Simulation summary

Task: estimate the r2SCAN+rVV10 shifted to the HSE06 gap result for CsBrCl (I4/mmm).
Answer: refractive index at 589 nm (across c) 1.61 and refractive index at 589 nm (along c) 2.85

Q: What does r2SCAN+U shifted to the HSE06 gap give for monoclinic KFe(SO₅)(SO₄) (#11)?
A: The refractive index at 589 nm (at 3° from b) is 1.64, the refractive index at 589 nm (at 25° from a) is 1.67 and the refractive index at 589 nm (at 24° from c) is 1.90.

Q: What does r2SCAN shifted to the HSE06 gap + spin-orbit coupling give for rhombohedral ordered FrI₀.₅Cl₀.₅ (#166)?
A: The refractive index at 589 nm (across c) is 1.72 and the refractive index at 589 nm (along c) is 1.73.

Task: estimate the r2SCAN+rVV10 shifted to the HSE06 gap result for triclinic C₉H₁₀BrIO (#2).
Answer: refractive index at 589 nm (at 60° from a) 1.60, refractive index at 589 nm (at 36° from a) 1.94 and refractive index at 589 nm (at 33° from c) 2.19

Q: What does r2SCAN shifted to the HSE06 gap give for triclinic Na₄PbO₄ (#2)?
A: The refractive index at 589 nm (at 34° from b) is 1.87, the refractive index at 589 nm (at 39° from a) is 1.88 and the refractive index at 589 nm (at 19° from c) is 1.98.

Q: What does r2SCAN shifted to the HSE06 gap + spin-orbit coupling give for trigonal Rb₃Pb₂SnCl₉ (#164)?
A: The refractive index at 589 nm (across c) is 2.20 and the refractive index at 589 nm (along c) is 2.22.

Task: estimate the r2SCAN shifted to the HSE06 gap result for orthorhombic CsMgPdF₅ (#74).
Answer: refractive index at 589 nm (along a) 1.56, refractive index at 589 nm (along b) 1.60 and refractive index at 589 nm (along c) 1.60

Q: What does r2SCAN shifted to the HSE06 gap give for Sr2ZnGe2O7 (P-421m)?
A: The refractive index at 589 nm (across c) is 1.73 and the refractive index at 589 nm (along c) is 1.77.